When the reaction Hf(NMe2)4 → Hf(NMe2)3* + NMe2* (Hf(NMe2)4 = tetrakis(dimethylamido)hafnium) at a full inhibitor layer of thiophene (bound by thiophene → C4H4S*; 2.7 per nm²) on bare W(110) surface (1.48 nm² periodic slab model) is calculated with rev-vdW-DF2//r²SCAN+rVV10 (remark: not checked against measurements; other bonds change too), the reaction energy to the adsorbed products, relative to the separated reactants is -0.60 eV. We ran r²SCAN+rVV10//rev-vdW-DF2 on the elementary reaction Ir(acac)3(ads) → Ir(CH3C(O)CC(CH3)O)(acac)2(ads) + H(ads) on the Ir(211) surface (acac: acetylacetonate) (remark: this method puts whole depositions too far uphill) and found that its ΔE_rxn (species adsorbed separately) is -1.89 eV. We ran optB88-vdW//rev-vdW-DF2 on the formation of CH3CH(CH3)CH3* and TiCl3* from Ti(CH3CH(CH2)CH3)Cl3* and H* on the Al termination of Al3Ti(110) (remark: this method puts whole depositions too far uphill) and found that its ΔE_rxn (species adsorbed separately) is -0.31 eV. When CH3CH(a) → CH3(a) + CH(a), CoAl(110), Al/Co termination is calculated with RPBE//rev-vdW-DF2 (remark: not checked against measurements), the ΔE_rxn (species adsorbed separately) is -0.06 eV. We ran optB88-vdW//r²SCAN+rVV10 on the reaction RuCpEt(CO)2 → C9H9O2Ru* + H* (by C-H scission; RuCpEt(CO)2 = dicarbonyl(cyclopentadienyl)(ethyl)ruthenium) at a full inhibitor layer of (dimethylamino)trimethylsilane (bound by SiMe3(NMe2) → SiC5H14N* + ½ H2; 1.9 per nm²) on bare Ru(0001) surface (1.57 nm² periodic slab model) (remark: not checked against measurements; the inhibitors move aside, over an unknown barrier) and found that its reaction energy to the adsorbed products, relative to the separated reactants is -0.62 eV. When decomposition of adsorbed BH2N(CH3)2 to adsorbed N(CH3)2 and adsorbed BH2 on the Mo(321) surface is calculated with r²SCAN+rVV10//rev-vdW-DF2 (remark: not checked against measurements), the ΔE_rxn (species adsorbed separately) is -0.68 eV. We ran r²SCAN+rVV10 on the reaction BCl2* → BCl* + Cl* (decomposition of an adsorbed fragment; the group's Cl moves to a surface Si atom that is two bonds from its site, and its B atom bonds to a surface Ge atom that is two bonds from its site) at the two atoms of one dimer (Si-BCl2 and Si-Cl) on otherwise clean Si0.5Ge0.5(001)-(2×1) strained to the Si lattice constant (−2.0%) (2.36 nm² simulation cell) (remark: not checked against measurements; one random arrangement of the alloy) and found that its ΔE to the best-site product found is -0.36 eV. We ran r²SCAN+rVV10//rev-vdW-DF2 on the reaction Sc(Me-amd)2* + H* → Sc(Me-amd)* + HMe-amd* on Al/Sc-terminated Al3Sc(111) (HMe-amd: N,N'-dimethylacetamidine, Me-amd: N,N'-dimethylacetamidinate) (remark: this method puts whole depositions too far uphill) and found that its ΔE_rxn (species adsorbed separately) is 1.10 eV. When the reaction O-H* + Hf(NMe2)4 → O-Hf(NMe2)3* + HNMe2 (Hf(NMe2)4 = tetrakis(dimethylamido)hafnium) at a full inhibitor layer of trimethoxy(phenyl)silane (bound by SiPh(OMe)3 + H* → SiC8H11O2* + CH4O; 2.1 per nm²), less one molecule per cell, on amorphous SiO2 with 4.1 OH/nm² (1.45 nm² periodic slab model) is calculated with rev-vdW-DF2//r²SCAN+rVV10 (remark: not checked against measurements; one patch of a glass that a learned potential made; the reference layer relaxed to a lower form; the slab has a lower form), the reaction energy to the adsorbed products, relative to the separated reactants is -1.91 eV and the ΔEr for non-interacting reactants going to non-interacting products is -1.37 eV. When the conversion of adsorbed CH3NC(CH3)NCH2 and adsorbed oxygen into adsorbed CH3NC(CH3)NCH and adsorbed OH on Rh(111) is calculated with optB88-vdW//rev-vdW-DF2 (remark: not checked against measurements), the ΔE_rxn (species adsorbed separately) is 0.33 eV. When the reaction Si-H* + MoO2Cl2 → Si-MoO2Cl* + HCl on 4H-SiC(0001), with one H on each top Si atom (0.98 nm² cell) is calculated with optB88-vdW//r²SCAN+rVV10 (remark: not checked against measurements; on the hexagonally stacked one of this polytype's two terraces), the reaction energy to the adsorbed products, relative to the separated reactants is 0.96 eV, the ΔEr for non-interacting reactants going to non-interacting products is 1.23 eV and the energy of desorption of the volatile product is 0.27 eV. When the reaction Ru(dmbd)(CO)3 → Ru(dmbd)(CO)2* + CO* (Ru(dmbd)(CO)3 = tricarbonyl(2,3-dimethylbutadiene)ruthenium) at a full inhibitor layer of ethanol (bound by EtOH → C2H5O* + ½ H2; 4.7 per nm²), less one molecule per cell, on bare Cu(111) surface (1.48 nm² periodic slab model) is calculated with optB88-vdW//r²SCAN+rVV10 (remark: not checked against measurements; the inhibitors move aside, over an unknown barrier), the reaction energy to the adsorbed products, relative to the separated reactants is 0.15 eV.